Computed values

1. (112) Ba2GeIn7 surface (space group P-4m2, No. 115): DFT-r2SCAN (remark: on (112), N next to Ba and In, H to Ge) energy of dissociatively adsorbed NH3 with adjacent fragments, using the r²SCAN functional 0.10 eV
2. (100) beta-O4TeV surface: DFT-r2SCAN γ_surf 0.35 J/m^2